Calculated properties

With an optimally tuned hybrid (PBE-based), we obtain for RbCu<sub>2</sub>VS<sub>4</sub> [Ama2] a tuned short-range exact-exchange mixing parameter of 22.8 % and a quadratic spread of the Wannier function used to tune the functional of 2.23 Å².

Calculations on BeSiAsP [Cc] with an optimally tuned hybrid (PBE-based) yield a tuned short-range exact-exchange mixing parameter of 26.7 % and a quadratic spread of the Wannier function used to tune the functional of 3.04 Å².